DFT results

Formula & Space group & Case & Method & Remark & γ_surf [J/m^2] \\
\hline
ZrTa2WC4 & I-4m2 & (100) surface, 8.9 Å film & r²SCAN & - & 1.49 \\
Ni8Cu & I4/mmm & (110) facet, thickness t = 20.8 Å & r²SCAN & - & 2.55 \\
ScCo6Ge6 & P6/mmm & (10-11) facet, thickness t = 3.8 Å & HSE06 & doubtful: it includes the strain energy of another functional's geometry & 1.75 \\
LuRe2 & P63/mmc & (10-10) facet, thickness t = 4.6 Å & r²SCAN & - & 2.59 \\
Cd5S2Se3 & C2 & (100) facet, thickness t = 18.9 Å & r²SCAN+rVV10 & - & 0.85 \\
Pd8Au & I4/mmm & (100) facet, thickness t = 4.1 Å & HSE06 & doubtful: it includes the strain energy of another functional's geometry & 1.52 \\
KAg2VO4 & I-42m & (100) facet, thickness t = 8.7 Å & r²SCAN+D3(BJ)-ATM & - & 0.54 \\
Zr4AlC2Sb & P-6m2 & (11-20) facet, thickness t = 8.3 Å & PET-MAD-S 1.6 (machine-learned potential) & - & 1.97 \\